Calculated properties

Formula & Space group & Theory & Result \\
\hline
YBiNi$_{2}$O$_{6}$ & R3 & r2SCAN+U and HSE06 & elastic modulus c$_{11}$ 259 GPa; elastic modulus c$_{12}$ 133 GPa; elastic modulus c$_{13}$ 101 GPa; elastic modulus c$_{33}$ 186 GPa; elastic modulus c$_{44}$ 76.8 GPa; elastic modulus c$_{14}$ -5.2 GPa \\
LaTiTaO$_{6}$ & C2 & DFT-r2SCAN & elastic modulus c$_{44}$ 76.5 GPa; elastic modulus c$_{55}$ 73.7 GPa; elastic modulus c$_{66}$ 36.2 GPa; elastic modulus c$_{15}$ -31.2 GPa; elastic modulus c$_{25}$ -17.8 GPa; elastic modulus c$_{35}$ -46.6 GPa \\
Ag$_{2}$InBSe$_{4}$ & I$\bar{4}$ & DFT-r2SCAN & elastic modulus c$_{11}$ 82.0 GPa; elastic modulus c$_{12}$ 52.5 GPa; elastic modulus c$_{13}$ 54.2 GPa; elastic modulus c$_{33}$ 74.0 GPa; elastic modulus c$_{44}$ 11.1 GPa; elastic modulus c$_{66}$ 23.4 GPa \\
SrMg$_{3}$TiN$_{4}$ & Cm & DFT-r2SCAN & elastic modulus c$_{44}$ 60.1 GPa; elastic modulus c$_{55}$ 84.0 GPa; elastic modulus c$_{66}$ 75.7 GPa; elastic modulus c$_{15}$ 3.2 GPa; elastic modulus c$_{25}$ -0.7 GPa; elastic modulus c$_{35}$ 5.1 GPa \\
AlB$_{12}$C$_{2}$ & Cm & r2SCAN and HSE06 & elastic modulus c$_{44}$ 225 GPa; elastic modulus c$_{55}$ 204 GPa; elastic modulus c$_{66}$ 183 GPa; elastic modulus c$_{15}$ 4.6 GPa; elastic modulus c$_{25}$ 14.1 GPa; elastic modulus c$_{35}$ 58.6 GPa \\
CIPS (CuInP2S6) & Cc & r2SCAN+rVV10 and r2SCAN & elastic modulus c$_{11}$ 118 GPa; elastic modulus c$_{12}$ 35.7 GPa; elastic modulus c$_{13}$ 7.5 GPa; elastic modulus c$_{22}$ 116 GPa; elastic modulus c$_{23}$ 7.1 GPa; elastic modulus c$_{33}$ 35.6 GPa \\
Ag$_{2}$CdSiSeS$_{3}$ & Cm & DFT-r2SCAN & elastic modulus c$_{46}$ 0.1 GPa \\
IrSiS & P21 & DFT-r2SCAN & elastic modulus c$_{44}$ 94.9 GPa; elastic modulus c$_{55}$ 101 GPa; elastic modulus c$_{66}$ 108 GPa; elastic modulus c$_{15}$ 21.2 GPa; elastic modulus c$_{25}$ -19.6 GPa; elastic modulus c$_{35}$ -24.3 GPa \\
NH$_{4}$V(NH$_{3}$)O(PO$_{4}$) & P2$_{1}$ & r2SCAN+U+rVV10 and HSE06 & elastic modulus c$_{46}$ 10.5 GPa \\
ordered CdGeAs$_{1.5}$P$_{0.5}$ & C2 & r2SCAN+rVV10 and r2SCAN & elastic modulus c$_{11}$ 108 GPa; elastic modulus c$_{12}$ 53.1 GPa; elastic modulus c$_{13}$ 36.9 GPa; elastic modulus c$_{22}$ 101 GPa; elastic modulus c$_{23}$ 52.2 GPa; elastic modulus c$_{33}$ 113 GPa \\
ZnMnGa4S8 & C2 & r2SCAN and HSE06 & elastic modulus c$_{44}$ 40.3 GPa; elastic modulus c$_{55}$ 17.9 GPa; elastic modulus c$_{66}$ 40.6 GPa; elastic modulus c$_{15}$ 1.7 GPa; elastic modulus c$_{25}$ 0.1 GPa; elastic modulus c$_{35}$ -1.7 GPa \\
TiV3O8 & Cc & r2SCAN+U and HSE06 & elastic modulus c$_{11}$ 278 GPa; elastic modulus c$_{12}$ 112 GPa; elastic modulus c$_{13}$ 132 GPa; elastic modulus c$_{22}$ 246 GPa; elastic modulus c$_{23}$ 120 GPa; elastic modulus c$_{33}$ 289 GPa \\
Co$_{3}$FeSe$_{4}$ & Cm & r2SCAN+U and HSE06 & elastic modulus c$_{11}$ 60.2 GPa; elastic modulus c$_{12}$ 15.6 GPa; elastic modulus c$_{13}$ 19.7 GPa; elastic modulus c$_{22}$ 61.0 GPa; elastic modulus c$_{23}$ 19.2 GPa; elastic modulus c$_{33}$ 49.7 GPa \\
Bi12SnO20 & I23 & DFT-r2SCAN & elastic modulus c$_{11}$ 127 GPa; elastic modulus c$_{12}$ 27.3 GPa; elastic modulus c$_{44}$ 26.3 GPa \\
ordered BeGe$_{0.5}$Si$_{0.5}$As$_{2}$ & I$\bar{4}$ & DFT-r2SCAN & elastic modulus c$_{16}$ 0.3 GPa \\
Aurivillius-phase strontium bismuth tantalum oxide & Cmc2$_{1}$ & DFT-r2SCAN & elastic modulus c$_{44}$ 86.8 GPa; elastic modulus c$_{55}$ 61.5 GPa; elastic modulus c$_{66}$ 63.2 GPa \\
ZnInAsTe & R3m & r2SCAN+rVV10 and r2SCAN & elastic modulus c$_{11}$ 97.9 GPa; elastic modulus c$_{12}$ 38.6 GPa; elastic modulus c$_{13}$ 31.5 GPa; elastic modulus c$_{33}$ 103 GPa; elastic modulus c$_{44}$ 21.6 GPa; elastic modulus c$_{14}$ -8.2 GPa \\
dialuminum trisulfide & Cmc2$_{1}$ & r2SCAN+rVV10 and r2SCAN & elastic modulus c$_{11}$ 144 GPa; elastic modulus c$_{12}$ 18.9 GPa; elastic modulus c$_{13}$ 38.1 GPa; elastic modulus c$_{22}$ 42.1 GPa; elastic modulus c$_{23}$ 8.9 GPa; elastic modulus c$_{33}$ 179 GPa \\
NiMnV4O12 & C2 & r2SCAN+U and HSE06 & elastic modulus c$_{46}$ -4.4 GPa \\
germanium(IV) sulfate & R3 & DFT-r2SCAN & elastic modulus c$_{11}$ 109 GPa; elastic modulus c$_{12}$ 30.8 GPa; elastic modulus c$_{13}$ 51.9 GPa; elastic modulus c$_{33}$ 115 GPa; elastic modulus c$_{44}$ 40.2 GPa; elastic modulus c$_{14}$ -6.0 GPa \\
Ag(O$_{2}$)F & C222$_{1}$ & r2SCAN and HSE06 & elastic modulus c$_{44}$ 4.3 GPa; elastic modulus c$_{55}$ 15.0 GPa; elastic modulus c$_{66}$ 1.4 GPa \\
copper germanium sulphide & Cmc2$_{1}$ & DFT-r2SCAN & elastic modulus c$_{11}$ 138 GPa; elastic modulus c$_{12}$ 59.8 GPa; elastic modulus c$_{13}$ 45.0 GPa; elastic modulus c$_{22}$ 134 GPa; elastic modulus c$_{23}$ 45.8 GPa; elastic modulus c$_{33}$ 163 GPa \\
Sr$_{2}$MnZrS$_{5}$ & Cmc2$_{1}$ & r2SCAN and PBEsol+U & elastic modulus c$_{11}$ 112 GPa; elastic modulus c$_{12}$ 27.2 GPa; elastic modulus c$_{13}$ 25.4 GPa; elastic modulus c$_{22}$ 77.5 GPa; elastic modulus c$_{23}$ 33.8 GPa; elastic modulus c$_{33}$ 50.6 GPa \\
NaAlP$_{2}$S$_{6}$ & Fdd2 & DFT-r2SCAN & elastic modulus c$_{44}$ 21.3 GPa; elastic modulus c$_{55}$ 7.0 GPa; elastic modulus c$_{66}$ 17.6 GPa \\